| compound | space group | theory | decrease in the HSE06 gap difference (minimum direct minus fundamental) at 1% larger cell volume [meV] |
|---|---|---|---|
| rhombohedral CaMgCu2As2 | No. 166 | derived from HSE06 under pressure (with r²SCAN's cells and pressures) | 59 |